CH3CH2CH2(ads) → CH3CHCH2(ads) + H(ads) on the Mo(111) surface
functional: RPBE//rev-vdW-DF2
activation barrier from the adsorbed reactant: 0.43 eV

C2H2(ads) → CHC(ads) + H(ads) on the Ru(10-11) surface
functional: rev-vdW-DF2
remark: this method missed its lab check
activation barrier from the adsorbed reactant: 0.56 eV
energy of the transition state relative to the gas-phase reactant: -2.84 eV

the reaction cyclo[C(CH2CH3)(SiCl2)CHCHCHCH]* → cyclo[C(CH2CH3)(SiCl)CHCHCHCH]* + Cl* on Si-terminated IrSi(011) (axes b < a < c)
functional: r²SCAN+rVV10//rev-vdW-DF2
remark: the same calculation in rev-vdW-DF2 missed its lab check
activation barrier from the adsorbed reactant: 0.41 eV

the reaction CCHCHCC* → CCHCHC* + C* on Ir(211)
functional: optB88-vdW//rev-vdW-DF2
remark: the same calculation in rev-vdW-DF2 missed its lab check; the barrier may be too low, as DFT didn't follow the whole path
activation barrier from the adsorbed reactant: 1.14 eV

the reaction RhCl(PF3)2* → Rh(PF3)2* + Cl* on Rh(111) precovered with 12.7 H per nm², 1.57 nm² cell
functional: rev-vdW-DF2
remark: this method missed its lab check on clean surfaces' barriers
activation barrier from the adsorbed reactant: 0.28 eV
energy of the transition state relative to the gas-phase reactant: -2.66 eV
energy of the transition state less that on the clean surface, both relative to the gas: 0.59 eV

the reaction MoO2* → MoO* + O* on Si-terminated hexagonal MoSi2(10-11)
functional: RPBE//rev-vdW-DF2
activation barrier from the adsorbed reactant: 0.92 eV